r²SCAN+rVV10//rev-vdW-DF2 gives Zn(C2H5)(acac) adsorbed on Ni(111) (acac: acetylacetonate) (remark: the same calculation in rev-vdW-DF2 missed its lab check on binding energies; some starts fell apart, so it may be short-lived) a harmonic free energy of adsorption at 10 Pa (200 °C) of -1.00 eV, a harmonic free energy of adsorption at 10 Pa (300 °C) of -0.68 eV and a harmonic free energy of adsorption at 10 Pa (400 °C) of -0.37 eV.
rev-vdW-DF2 predicts that CH3OH adsorbed on the (010) surface of NiSi with mixed Ni/Si termination (lattice parameters b < a < c) (remark: this method missed its lab check on binding energies) has a harmonic free energy of adsorption at 10 Pa (200 °C) of 0.32 eV, a harmonic free energy of adsorption at 10 Pa (300 °C) of 0.56 eV and a harmonic free energy of adsorption at 10 Pa (400 °C) of 0.80 eV.
optB88-vdW//rev-vdW-DF2 gives CH3CCH adsorbed on Si-terminated C49-TiSi2(021) (axes a < c < b) (remark: the same calculation in rev-vdW-DF2 missed its lab check on binding energies) a harmonic free energy of adsorption at 10 Pa (200 °C) of -0.81 eV, a harmonic free energy of adsorption at 10 Pa (300 °C) of -0.54 eV and a harmonic free energy of adsorption at 10 Pa (400 °C) of -0.26 eV.
r²SCAN+rVV10//rev-vdW-DF2 gives MoO2I2 adsorbed on Si-terminated tetragonal MoSi2(112) (remark: the same calculation in rev-vdW-DF2 missed its lab check on binding energies; the surface itself rearranges; some starts fell apart, so it may be short-lived) a harmonic free energy of adsorption at 10 Pa (200 °C) of -2.31 eV, a harmonic free energy of adsorption at 10 Pa (300 °C) of -2.01 eV and a harmonic free energy of adsorption at 10 Pa (400 °C) of -1.72 eV.
r²SCAN+rVV10//rev-vdW-DF2 gives adsorbed cyclo[CH(SiCl3)CHCHCHCH] on the Si-terminated CoSi2(111) surface (remark: the same calculation in rev-vdW-DF2 missed its lab check on binding energies) a harmonic free energy of adsorption at 10 Pa (200 °C) of 0.52 eV, a harmonic free energy of adsorption at 10 Pa (300 °C) of 0.80 eV and a harmonic free energy of adsorption at 10 Pa (400 °C) of 1.07 eV.
RPBE//rev-vdW-DF2 predicts that WOCl2 adsorbed on the Si-terminated (112) surface of tetragonal WSi2 (remark: the same calculation in rev-vdW-DF2 missed its lab check on binding energies; may be bound too weakly, as this method favours another spin; some starts fell apart, so it may be short-lived) has a harmonic free energy of adsorption at 10 Pa (200 °C) of -1.11 eV, a harmonic free energy of adsorption at 10 Pa (300 °C) of -0.81 eV and a harmonic free energy of adsorption at 10 Pa (400 °C) of -0.51 eV.
rev-vdW-DF2 predicts that SiH(CH3)3 adsorbed on the Cu (111) facet (remark: this method missed its lab check on binding energies) has a harmonic free energy of adsorption at 10 Pa (200 °C) of 0.57 eV, a harmonic free energy of adsorption at 10 Pa (300 °C) of 0.79 eV and a harmonic free energy of adsorption at 10 Pa (400 °C) of 1.01 eV.
rev-vdW-DF2 gives RuF4 adsorbed on the Ru (0001) facet (remark: this method missed its lab check on binding energies; some starts fell apart, so it may be short-lived) a harmonic free energy of adsorption at 10 Pa (200 °C) of -2.64 eV, a harmonic free energy of adsorption at 10 Pa (300 °C) of -2.36 eV and a harmonic free energy of adsorption at 10 Pa (400 °C) of -2.07 eV.
rev-vdW-DF2 predicts that WCl4 adsorbed on the W (110) facet (remark: this method missed its lab check on binding energies) has a harmonic free energy of adsorption at 10 Pa (200 °C) of -3.96 eV, a harmonic free energy of adsorption at 10 Pa (300 °C) of -3.67 eV and a harmonic free energy of adsorption at 10 Pa (400 °C) of -3.37 eV.
optB88-vdW//rev-vdW-DF2 predicts that Al(N(CH3)2)2(acac) adsorbed on Al-terminated θ-CuAl2(001) (acac: acetylacetonate) (remark: the same calculation in rev-vdW-DF2 missed its lab check on binding energies) has a harmonic free energy of adsorption at 10 Pa (200 °C) of -1.24 eV, a harmonic free energy of adsorption at 10 Pa (300 °C) of -0.89 eV and a harmonic free energy of adsorption at 10 Pa (400 °C) of -0.55 eV.
optB88-vdW//rev-vdW-DF2 predicts that Ta(CH3)3Cl2 adsorbed on Si-terminated TaSi2(10-12) (remark: the same calculation in rev-vdW-DF2 missed its lab check on binding energies) has a harmonic free energy of adsorption at 10 Pa (200 °C) of 0.68 eV, a harmonic free energy of adsorption at 10 Pa (300 °C) of 1.03 eV and a harmonic free energy of adsorption at 10 Pa (400 °C) of 1.39 eV.
RPBE//rev-vdW-DF2 gives CH3NH2 on Al/Sc-terminated Al3Sc(111) (remark: the same calculation in rev-vdW-DF2 missed its lab check on binding energies) a harmonic free energy of adsorption at 10 Pa (200 °C) of 0.56 eV, a harmonic free energy of adsorption at 10 Pa (300 °C) of 0.80 eV and a harmonic free energy of adsorption at 10 Pa (400 °C) of 1.03 eV.
optB88-vdW//rev-vdW-DF2 gives PF3 on Al/Ni-terminated NiAl(110) (remark: the same calculation in rev-vdW-DF2 missed its lab check on binding energies) a harmonic free energy of adsorption at 10 Pa (200 °C) of 0.25 eV, a harmonic free energy of adsorption at 10 Pa (300 °C) of 0.50 eV and a harmonic free energy of adsorption at 10 Pa (400 °C) of 0.74 eV.
optB88-vdW//rev-vdW-DF2 gives CH2CHCHCH2 adsorbed on Rh(211) (remark: the same calculation in rev-vdW-DF2 missed its lab check on binding energies) a harmonic free energy of adsorption at 10 Pa (200 °C) of -1.47 eV, a harmonic free energy of adsorption at 10 Pa (300 °C) of -1.20 eV and a harmonic free energy of adsorption at 10 Pa (400 °C) of -0.93 eV.
rev-vdW-DF2 predicts that SiCl4 adsorbed on the Ir (111) facet (remark: this method missed its lab check on binding energies) has a harmonic free energy of adsorption at 10 Pa (200 °C) of 0.70 eV, a harmonic free energy of adsorption at 10 Pa (300 °C) of 0.93 eV and a harmonic free energy of adsorption at 10 Pa (400 °C) of 1.15 eV.
RPBE//rev-vdW-DF2 predicts that NHNH adsorbed on the Mo (321) facet (remark: the same calculation in rev-vdW-DF2 missed its lab check on binding energies) has a harmonic free energy of adsorption at 10 Pa (200 °C) of -1.38 eV, a harmonic free energy of adsorption at 10 Pa (300 °C) of -1.12 eV and a harmonic free energy of adsorption at 10 Pa (400 °C) of -0.86 eV.
r²SCAN+rVV10//rev-vdW-DF2 predicts that Al(CH3)ClF surface species on an Al3Ti(110) slab with aluminum termination (remark: the same calculation in rev-vdW-DF2 missed its lab check on binding energies) has a harmonic free energy of adsorption at 10 Pa (200 °C) of -0.66 eV, a harmonic free energy of adsorption at 10 Pa (300 °C) of -0.39 eV and a harmonic free energy of adsorption at 10 Pa (400 °C) of -0.12 eV.
rev-vdW-DF2 gives CH3CHCHC(CH3)O on Al/Rh-terminated RhAl(110) (remark: this method missed its lab check on binding energies) a harmonic free energy of adsorption at 10 Pa (200 °C) of -0.26 eV, a harmonic free energy of adsorption at 10 Pa (300 °C) of 0.05 eV and a harmonic free energy of adsorption at 10 Pa (400 °C) of 0.35 eV.
optB88-vdW//rev-vdW-DF2 predicts that CH3CH(CH3)OH adsorbed on Co(0001) (remark: the same calculation in rev-vdW-DF2 missed its lab check on binding energies) has a harmonic free energy of adsorption at 10 Pa (200 °C) of 0.45 eV, a harmonic free energy of adsorption at 10 Pa (300 °C) of 0.69 eV and a harmonic free energy of adsorption at 10 Pa (400 °C) of 0.93 eV.
optB88-vdW//rev-vdW-DF2 gives MoF5 bound to the (001) face of β-Mo2N terminated by both molybdenum and nitrogen (remark: the same calculation in rev-vdW-DF2 missed its lab check on binding energies) a harmonic free energy of adsorption at 10 Pa (200 °C) of -3.98 eV, a harmonic free energy of adsorption at 10 Pa (300 °C) of -3.66 eV and a harmonic free energy of adsorption at 10 Pa (400 °C) of -3.35 eV.
optB88-vdW//rev-vdW-DF2 predicts that SiCl2F2 surface species on a Mo3Si(110) slab with silicon termination (remark: the same calculation in rev-vdW-DF2 missed its lab check on binding energies) has a harmonic free energy of adsorption at 10 Pa (200 °C) of 0.76 eV, a harmonic free energy of adsorption at 10 Pa (300 °C) of 1.00 eV and a harmonic free energy of adsorption at 10 Pa (400 °C) of 1.23 eV.
r²SCAN+rVV10//rev-vdW-DF2 predicts that HCl adsorbed on the Si-terminated TiSi(210) surface (b < c < a) (remark: the same calculation in rev-vdW-DF2 missed its lab check on binding energies) has a harmonic free energy of adsorption at 10 Pa (200 °C) of 0.50 eV, a harmonic free energy of adsorption at 10 Pa (300 °C) of 0.71 eV and a harmonic free energy of adsorption at 10 Pa (400 °C) of 0.90 eV.
r²SCAN+rVV10//rev-vdW-DF2 predicts that AlH2Cp adsorbed on Al/Co-terminated CoAl(110) (remark: the same calculation in rev-vdW-DF2 missed its lab check on binding energies; the slab's lower magnetic state isn't used) has a harmonic free energy of adsorption at 10 Pa (200 °C) of -3.08 eV, a harmonic free energy of adsorption at 10 Pa (300 °C) of -2.77 eV and a harmonic free energy of adsorption at 10 Pa (400 °C) of -2.46 eV.
r²SCAN+rVV10//rev-vdW-DF2 predicts that CH3Cl adsorbed on the Si-terminated HfSi(210) surface (b < c < a) (remark: the same calculation in rev-vdW-DF2 missed its lab check on binding energies) has a harmonic free energy of adsorption at 10 Pa (200 °C) of 0.25 eV, a harmonic free energy of adsorption at 10 Pa (300 °C) of 0.47 eV and a harmonic free energy of adsorption at 10 Pa (400 °C) of 0.68 eV.